DFT results

With r2SCAN, we obtain for Si (space group P6_3/mmc, no. 194) (hexagonal-diamond structure, in tension along [0001], other stresses relaxed) a distance between the Si-Si neighbours that the load stretches most (at 12.5% tensile strain) of 2.628 Å, a distance between the Si-Si neighbours that the load stretches most (at 15% tensile strain) of 2.693 Å, a distance between the Si-Si neighbours that the load stretches most (at 17.5% tensile strain) of 2.774 Å, a distance between the Si-Si neighbours that the load stretches most (at 20% tensile strain) of 2.857 Å and a distance between the Si-Si neighbours that the load stretches most (at 22.5% tensile strain) of 2.947 Å.